{"compound": "TiAg2Al", "space_group": "Fm-3m, no. 225", "method": "GGA-PBEsol", "lowest ω_opt(Γ) (< 0 if imaginary) [cm-1]": 114.0}
{"compound": "V4HfSiN2", "space_group": "P-6m2, no. 187", "method": "GGA-PBEsol", "remark": "doubtful: the cell is unstable against strain in DFT", "C11 [GPa]": 316.7, "C12 [GPa]": 132.7, "C13 [GPa]": 139.1, "C33 [GPa]": 344.8, "C44 [GPa]": -26.70}
{"compound": "Ta2V4FeIr", "space_group": "Pm, no. 6", "system": "-0.5% uniaxial strain parallel to [010]", "method": "PET-OMat-S (machine-learned potential)", "V/N [Å³ per atom]": 14.4}
{"compound": "CoTeCl", "space_group": "C2/m, no. 12", "method": "LDA", "remark": "doubtful", "hole effective mass (harmonic mean over directions) [m_e]": 1.959}
{"compound": "ZrTi2PdNi3P4", "space_group": "Pm, no. 6", "system": "(001) plane strained biaxially by +3%", "method": "GGA-PBEsol", "N(E) within ~0.4 eV of E_F [states/eV per atom]": 0.476, "energy difference ΔE with respect to the unstrained lattice [meV per atom]": 20.95, "average in-plane stress (tensile positive) [GPa]": 7.809}
{"compound": "Ti4Al2CN", "space_group": "P-31m, no. 162", "method": "PET-OMAD-S (machine-learned potential)", "V/N [Å³ per atom]": 13.2}
{"compound": "PtReS4", "space_group": "C2/m, no. 12", "method": "LDA", "computed band gap [eV]": 0.00}
{"compound": "IrCoNiSi6", "space_group": "Imm2", "method": "MACE-MPA-0 (machine-learned potential)", "V/N [Å³ per atom]": 14.0}
{"compound": "Ge2SiC", "space_group": "R-3m, no. 166", "system": "at 1 GPa", "method": "r2SCAN+rVV10", "unit-cell edge length a [angstrom]": 3.714, "lattice parameter c [angstrom]": 35.44, "density ρ [g/cm³]": 4.361, "avg. NN distance r_NN [angstrom]": 2.132, "shortest bond length from Ge to its first coordination sphere [angstrom]": 1.935, "maximum distance from Ge to its first-shell neighbors [angstrom]": 2.364}
{"compound": "YRu3AlBi", "space_group": "P-6m2, no. 187", "method": "AM05", "remark": "doubtful: it includes the strain energy of another functional's geometry", "E_f [eV per atom]": -0.03}
{"compound": "PbSn2S3", "space_group": "P-3m1, no. 164", "method": "GGA-PBEsol", "V/N [Å³ per atom]": 24.4}
{"compound": "VCo3", "space_group": "P63/mmc", "system": "-3% biaxial strain in the (10-10) plane, other dimensions held", "method": "r²SCAN", "avg. NN distance r_NN [angstrom]": 2.368, "shortest bond length from V to its first coordination sphere [angstrom]": 2.367, "maximum distance from V to its first-shell neighbors [angstrom]": 2.445}
{"compound": "Ba3BiO", "space_group": "Pm-3m, no. 221", "method": "r²SCAN", "V/N [Å³ per atom]": 32.3}
{"compound": "TiTa2W6", "space_group": "P-31m, no. 162", "method": "EAM (force field)", "Voigt–Reuss–Hill shear modulus [GPa]": 113.5, "isotropic Young's modulus in the Voigt–Reuss–Hill (VRH) scheme [GPa]": 294.3, "C11 [GPa]": 405.5, "C12 [GPa]": 165.6, "C13 [GPa]": 153.9, "C33 [GPa]": 416.8}
{"compound": "CSe2 (carbon diselenide)", "space_group": "P42/mnm, no. 136", "system": "initial structure: P42/mnm", "method": "HSE06", "computed band gap [eV]": 2.93}
{"compound": "Ti2CoNiSi2", "space_group": "R3m", "method": "SevenNet-0 (machine-learned potential)", "remark": "doubtful: it relaxed to a cell whose proportions differ from the given one's by over 8%", "C11 [GPa]": 196.0, "C12 [GPa]": 95.78, "C13 [GPa]": 140.6, "C33 [GPa]": 198.0, "C44 [GPa]": -72.31}